Simulation summary

[r²SCANh] Zn2SiS4 in I-42m: energy of formation = -0.92 eV/atom